DFT results

We ran r²SCAN+D4 on ClGaTe in #58 and found that its holes' least distance to the next band, among the states near their edge is 0.00 eV, its hole mass in the lightest direction is 0.21 mₑ, its hole mass in the heaviest direction is 3.02 mₑ, its holes' distance to the next band at their edge is 0.15 eV and its mean hole mass within the layers is 0.33 mₑ.